C–H scission of CpH* to (Cp)* and H* over the RhAl(110) facet terminated by aluminum and rhodium | rev-vdW-DF2 (remark: this method missed its lab check) | energy barrier for the surface reaction from the adsorbed initial state: 0.92 eV | apparent activation barrier, referenced to the gas-phase reactant: -0.75 eV
amorphous indium-zinc oxide (5:1 In:Zn), In atom (bonded to 6 O; 2.54 Å from the defect) (the higher in coupling of 2 such) at interstitial H (charge +1; as a hydroxyl; nearest metals Zn at 2.2 Å, In at 2.5 Å, In at 2.5 Å, Zn at 2.7 Å and In at 2.8 Å) | HSE06 on r2SCAN geometries (remark: such values missed their lab check, which had only other elements; a learned potential made the glass) | ¹¹⁵In nuclear quadrupole coupling constant (C_Q): 176 MHz
HiPr-amd adsorbed on Co/Si-terminated CoSi(100), HiPr-amd: N,N'-diisopropylacetamidine | optB88-vdW//rev-vdW-DF2 (remark: the same calculation in rev-vdW-DF2 missed its lab check) | energy of adsorption (negative = exothermic): -1.99 eV | ΔE_form with CH4, NH3 and H2 gases as the energy reference: 4.64 eV
low-density non-crystalline InGaZnO4 (mass density 4.75 g/cm³), In atom (bonded to 4 O at 2.06 to 2.09 Å), quenched sample no. 8, free of defects | r²SCAN (remark: such values missed their lab check, which had only other elements; a learned potential made the glass) | ¹¹⁵In nuclear quadrupole coupling constant (C_Q): 314 MHz | asymmetry parameter of the nuclear quadrupole interaction: 0.44
layer of adsorbed NH3 on Si-terminated HfSi(210) (lattice parameters b < c < a), 1.07 nm² surface supercell | RPBE//rev-vdW-DF2 (remark: not checked against measurements) | adsorption energy per adsorbate averaged over the adlayer, 6.5 per square nanometre, negative if bound: -0.29 eV | adsorption energy per adsorbate averaged over the adlayer, 7.5 per square nanometre, negative if bound: -0.19 eV
monoclinic hafnium oxide (space group P2_1/c, no. 14), hafnium-site tin complexed with hafnium-site silicon, charge -2, C1 symmetry, local vibrational mode: the highest of 3, mainly a stretch of O-Si | PBEsol at r2SCAN's lattice (remark: its lab check passed, but had no case like this; the structure may be metastable in r2SCAN) | harmonic wavenumber: 919 cm^-1
amorphous Si3N4 surface with 4.3 NH2 nm⁻² and 4.3 NH nm⁻², HfCl4 adsorbed on a full inhibitor layer of acetic acid (bound by AcOH + NH2* → C2H3O2* + NH3; 4.3 per nm²), less one molecule per cell,, 1.16 nm² surface unit cell | transition-state theory on r2SCAN+rVV10 (remark: not checked against measurements; one patch of a glass that a learned potential made; the slab has a lower form; with estimated vibrations) | Arrhenius E_des for intact molecular desorption at 250 °C: 2.10 eV | log10 of the prefactor of molecular desorption in s⁻¹ at 250 °C: 17.1 | log10 of the rate constant for non-dissociative desorption in s⁻¹ at 150 °C: -7.9 | log10 of the rate constant for non-dissociative desorption in s⁻¹ at 250 °C: -3.1 | log10 of the rate constant for non-dissociative desorption in s⁻¹ at 350 °C: 0.1
the aqueous cleavage of the Si-H bond of Si(SiH3)3-H (a cluster model of silicon) by NH2O⁻, 3 further explicit waters, etchant at 1 mol/L, associative path | LC-ωPBE-D3(BJ)/SMD//B3LYP-D4 (remark: this method missed its lab check) | Gibbs free energy of association of the separated reactants into the reactant complex at 25 °C: 30.6 kJ mol⁻¹ | ΔG_TS1 relative to the sum of the isolated reactants (Si–O bond making, T = 25 °C): 36.9 kJ mol⁻¹ | Gibbs energy of the addition intermediate at 25 °C measured from the isolated reactants: 21.3 kJ mol⁻¹ | ΔG(TS2, Si–H cleavage + H transfer) vs. separated reactants at 25 °C: 81.4 kJ mol⁻¹ | Gibbs free energy of the product complex relative to the separated reactants at 25 °C: -19.3 kJ mol⁻¹
CCC* on mixed Ru/Si-terminated RuSi(110) (CsCl structure) | optB88-vdW//rev-vdW-DF2 (remark: the same calculation in rev-vdW-DF2 missed its lab check) | ΔE_f [CH4(g)/H2(g) reference]: 6.30 eV
CH2CHCCH adsorbed on Mo(111) | rev-vdW-DF2 (remark: this method missed its lab check) | energy of adsorption (negative = exothermic): -4.09 eV | ΔE_f [CH4(g)/H2(g) reference]: 2.81 eV
dimerized (100) surface of Si0.5Ge0.5 with (2×1) periodicity and one hydrogen atom adsorbed on each dimer atom, Cl atom (bonded to Si of the surface) of reacted ClF3 (split into Cl (on Si) and 3 × F (on Si)), 0.82 nm⁻² coverage | r2SCAN ΔSCF on r2SCAN+rVV10 geometries (remark: one random arrangement of the alloy; other products may be lower) | Cl 2p3/2 core ionization energy (relative to the vacuum level of the surface with no adsorbate, calibrated using one experimental peak): 203.76 eV
InAl7N8 (space group Cm, no. 8), interstitial arsenic atom, alloy with an ordered atomic arrangement | HSE06 | d_min(As–N), q = +3: 1.86 angstrom | d_min(As–N), q = +1: 1.73 angstrom | d_min(As–N), q = 0: 1.79 angstrom | d_min(As–N), q = -1: 1.86 angstrom
silicon (Si), substitutional chromium, charge -1, spin 3/2, about C3v symmetry, nucleus: Si with 3 Si at 2.32 to 2.36 Å and 1 Cr at 2.43 Å, 2.43 Å from the atom with the most spin, mean of 3 alike | HSE06 (remark: the isotropic part lacks core polarization) | eigenvalue of A(²⁹Si) closest to zero: 62.7 MHz | middle principal silicon-29 HFC value by magnitude: 62.8 MHz | silicon-29 hyperfine interaction along the principal axis of strongest coupling: 79.4 MHz
neutral N atom interacting with a neutral Ne atom in vacuum, μ < 0 if Ne is δ−, lowest-energy electronic solution found | scalar-relativistic r2SCAN | dipole moment μ at an interatomic distance of 1.3 Å: 2.84 D | dipole moment μ at an interatomic distance of 1.4 Å: 2.40 D | dipole moment μ at an interatomic distance of 1.5 Å: 1.59 D | dipole moment μ at an interatomic distance of 1.6 Å: 1.24 D | dipole moment μ at an interatomic distance of 1.8 Å: 0.73 D | dipole moment μ at an interatomic distance of 2 Å: 0.41 D
AlN:Ca,Ti (16.7 and 16.7 cat%, respectively), layered hexagonal structure with the layers fixed flat, 0 GPa, Al32Ca8Ti8N48 quasirandom supercell, single configuration | r²SCAN (remark: not checked against measurements) | energy referenced to the wurtzite polymorph: 179.4 meV per formula unit
homogeneous gas-phase ligand metathesis WCl5 + SiH3N(CH3)2 → W(N(CH3)2)Cl4 + SiH3Cl | ωB97X-D3(BJ) | S(TS) − S(separated reactants) at 298 K and 1 bar on the doublet spin surface: -209.6 J/(mol K) | zero-point vibrational energy contribution to the enthalpy of activation from separated reactants along the doublet path: 10.9 kJ mol⁻¹
amorphous In-Ga-Zn oxide (In:Ga:Zn = 3:1:1), Zn atom (bonded to 4 O at 1.91 to 2.03 Å) (the lower in coupling of 2 such), defect-free, quenched sample 1 | LAK on r2SCAN geometries (remark: such values missed their lab check; a learned potential made the glass) | ⁶⁷Zn quadrupole coupling constant (C_Q): -21.8 MHz
O vacancy occupied by a single H atom in amorphous In-Ga-Zn-O (In:Ga:Zn = 10:1:1), site-averaged (3 sites), 4 In around each site | HSE06 (remark: a learned potential made the glass; not checked against measurements) | reaction energy of H2 gas with the vacancy to fill it, per H atom, charge +2 empty and +1 filled, Fermi level at the conduction band edge (CBM), negative if favorable: -0.26 eV
dissociative electron attachment to gas-phase CF3CH2I giving CH2ICF2⁻ (a weakly bound complex of fragments) + F, parent molecule: 1,1,1-trifluoro-2-iodoethane | ωB97M-V//ωB97X-D3(BJ) (remark: not checked against measurements) | thermochemical threshold at 0 K: 1.68 eV
short-circuited metal-ferroelectric-metal capacitor of P4mm PbTiO3(001) with SrO-terminated SrRuO3(001) as the metal, 9 cation planes thick, ending in TiO2, cubic perovskite SrRuO3 strained to fit the film, abrupt single-domain model, polarity named as it started, at the interface that the polarization points away from | r2SCAN+rVV10 (remark: not checked against measurements; the film lost most of its polarization as it relaxed) | interface distance d from the film's terminal cations to the electrode's first atomic layer: 1.93 angstrom | intralayer buckling of the electrode's 1st layer: 0.00 angstrom | Bader charge per unit area of the electrode half nearer the interface: 1.20 e/nm² | average atoms-in-molecules (AIM) charge q(O) of the film's outermost oxygen: -1.29 e | maximum protrusion of film oxygen beyond the film's outermost cations: 0.02 angstrom
aqueous [Ge(C2H4NO2)(OH)4]⁻ ion, octahedral, singlet, ligand bound by 1 amine N and 1 carboxyl O; ligand, in any protonation state: glycinate | ωB97M-V/SMD//B3LYP-D4 with no outer waters | intrinsic atomic orbital (IAO) charge of the Ge atom: 1.65 e | intrinsic atomic orbital charge on the glycinate ligand: -0.42 e | average intrinsic atomic orbital (IAO) charge per OH ligand: -0.56 e | IAO charge on the most positive H: 0.387 e
wurtzite ZnO with Li on 16.7% of the cation sites and Sc on 16.7% of the cation sites, stress-free, one quasi-random Zn32Li8Sc8O48 cell | HSE06 (remark: not checked against measurements) | kt²: 28.7 %
N on O's site in amorphous In-Ga-Zn oxide (In:Ga:Zn = 4:1:1), at an O site originally bonded to Zn at 2.02 Å, In at 2.16 Å, In at 2.16 Å, In at 2.39 Å, Fermi level at the conduction band minimum, against ½N2 and ½O2 | HSE06 (remark: a learned potential made the glass; not checked against measurements, and a related check on crystals missed; one site in one model) | formation energy in charge state +1: 5.47 eV | formation energy in charge state -1: 4.13 eV
Zn(acac)* → Zn* + acac* on the Rh(111) surface, acac: acetylacetonate | harmonic transition-state theory on r2SCAN+rVV10//rev-vdW-DF2 (remark: the same calculation in rev-vdW-DF2 missed its lab check on barriers; the slab's lower magnetic state isn't used) | base-10 logarithm of the forward reaction rate constant in s⁻¹ at 200 °C: 7.6 | base-10 logarithm of the forward reaction rate constant in s⁻¹ at 300 °C: 8.4 | base-10 logarithm of the forward reaction rate constant in s⁻¹ at 400 °C: 9.0 | log10 of the site-normalized backward rate constant in s⁻¹ at unit coverages, 300 °C: 9.8
LuIrSn (space group P-62m, no. 189), r²SCAN geometry | HSE06 + Boltzmann transport with a constant mean free path (remark: not checked against measurements) | transverse orbital magnetoresistance Δρ/ρ at Bλ = 100 T nm (averaged over three axes): 1.5 % | transverse orbital magnetoresistance Δρ/ρ at Bλ = 1000 T nm (averaged over three axes): 32 % | longitudinal orbital magnetoresistance Δρ/ρ at Bℓ = 100 T nm, averaged over three axes: 0.70 % | longitudinal orbital magnetoresistance Δρ/ρ at Bℓ = 1000 T nm, averaged over three axes: 13 %
gaseous Ru(PhEt)(chd), name: (1,3-cyclohexadiene)(ethylbenzene)ruthenium | ωB97X-D3(BJ) | zero-point energy: 7.799 eV
an interstitial O2 molecule in amorphous Ga2O3, at a site beside a void where it rests at charge 0 as a triplet O2 molecule, with O bonded to no metal, and O bonded to no metal | HSE06 (remark: a learned potential made the glass; not checked against measurements, and a related check on crystals missed; one site in one model) | effective electron correlation energy (U): 0.03 eV
neutral Ne atom interacting with a neutral Ga atom in vacuum, lowest-energy state found, classical scattering from the repulsive branch, as a function of c.m. collision energy | scalar-relativistic ωB97M-V (remark: not checked against measurements) | momentum-transfer cross section at 100 eV: 2.70 Å² | momentum-transfer cross section at 300 eV: 1.59 Å² | momentum-transfer cross section at 1000 eV: 0.745 Å² | momentum-transfer cross section at 3000 eV: 0.339 Å²
Al on N's site in a stack of monoclinic HfO2(010) between TiN(001) electrodes with 3.7 more O per nm², 2.4 Å from the electrode's outer plane at interface 1, at a site bonded to 5 Ti, 9.4×10¹³ per cm² | GGA-PBEsol (remark: one site in one model; the defect moves or rebonds away from this site; includes a wider rearrangement of the stack; not checked against measurements) | formation energy at the electrode's Fermi level (against fcc Al and N2 molecules): 1.22 eV
amorphous SiO2 with 2.1 OSiMe3 and 2.1 OH per nm², surface Si atom (bonded to O and 2 C, and to O of the adsorbate; 1.2 Å below the adsorbate-free surface's top heavy atom) beside reacted HCOOH (turned into C2H5O2 (with CH3 from the slab, on Si)), 0.69 nm⁻² coverage | r2SCAN on r2SCAN+rVV10 geometries (remark: one small patch, and a learned potential made the glass; the surface is metastable, as it has a lower form; other products may be lower) | net Bader charge of the silicon atom in the ground state: 3.01 e | Bader charge on Si in the core-hole state, including the charge of the hole: 2.61 e
uncovered (0001) face of ruthenium, reacted trisilylamine (split into H6NSi3 (on Ru) and 3 × H (on Ru)), 0.99 nm⁻² coverage | r2SCAN on r2SCAN+rVV10 geometries (remark: other products may be lower) | work function (WF) of the surface with the adsorbed species: 4.69 eV
dissociative ionization of gaseous BaS by electron impact to form Ba⁺ + S + 2 e⁻ | B2GP-PLYP-D3(BJ)//ωB97X-D3(BJ) (remark: not checked against measurements) | thermochemical threshold at 0 K: 9.55 eV